{"formula": "TiWN", "sg": "P3m1", "xc": "r2SCAN meta-GGA", "volume [Å³ per atom]": 12.1}